compound & space group & system & theory & work function [eV] \\
\hline
Co3Al2Si & P-3m1 & (10-10) slab & DFT-r2SCAN & 4.60 \\
Hf3Si & P42/n & (110) slab & DFT-r2SCAN & 3.48 \\
Ca2Au2Bi & P4/mbm & (210) slab & r2SCAN+rVV10 & 4.04 \\
Y5HfN6 & C2/m & (10-1) slab & DFT-r2SCAN & 1.82 \\
RhBe & Pm-3m & (210) surface & DFT-r2SCAN & 4.56 \\
NbMoN2 & Pmmn & (111) slab & DFT-r2SCAN & 4.05 \\
Lu5Pb3 & P63/mcm & (11-22) slab & DFT-r2SCAN & 3.60 \\
Ca2Ni2Cu & Immm & (013) slab, without spin polarization & DFT-r2SCAN & 3.20 \\
Ce3Bi2S & Immm & (010) surface & DFT-r2SCAN & 3.17 \\
Ti2Ta3B6 & Amm2 & (110) slab & DFT-r2SCAN & 4.25 \\
Ta3B2 & P4/mbm & (201) surface & DFT-PBEsol & 4.52 \\
CaIn & Pm-3m & (211) surface & r2SCAN+rVV10 & 3.33 \\
NbRuB & Pmma & (101) slab & DFT-r2SCAN & 3.94 \\
Sc2BiTe & Pbcm & (210) slab & r2SCAN+rVV10 & 4.21 \\
Fe2MnAl & I4/mmm & (100) slab & DFT-r2SCAN & 4.16 \\
NbBe & Pm-3m & (210) slab & r2SCAN+rVV10 & 4.40 \\
InTa2Se4 & P63/mmc & (0001) surface & r2SCAN+rVV10 & 5.52 \\
SrPt5 & P6/mmm & (30-31) surface & DFT-r2SCAN & 4.37 \\
Ta3W2Os & Cmmm & (132) slab & DFT-r2SCAN & 4.79 \\
ScHf5N4 & C2/m & (401) surface & DFT-r2SCAN & 3.49 \\
Ta2GeC & P63/mmc & (10-12) slab & DFT-r2SCAN & 4.02 \\
BaIrO2 & Cmcm & (010) slab & DFT-r2SCAN & 1.94 \\
Zr2TcCo & Fm-3m & (111) surface & DFT-r2SCAN & 3.45 \\
Ta2Te & P4/nmm & (001) slab & rev-vdW-DF2 & 4.03 \\